Task: estimate the HSE06 hybrid DFT result for Ir_Ru in Na4RuH6 (R-3c) (1-in-4 replacement) (remark: doubtful: it includes the strain energy of another functional's geometry).
Answer: ΔE_sub 0.75 eV

Q: What does DFT (PBEsol) give for TiV3N (P4/mmm)?
A: The crystallographic density Dx is 5.805 g cm⁻³, the average nearest-neighbor distance is 2.114 Å, the average distance d_avg from Ti to the 2 nearest atoms is 2.068 Å and the average distance d_avg from V to the 2 nearest atoms is 2.193 Å.